First-principles data

When Ca<sub>2</sub>InN [Cmcm] is calculated with r²SCAN (remark: doubtful), the Fermi-level density of states is 0.261 states/eV per atom.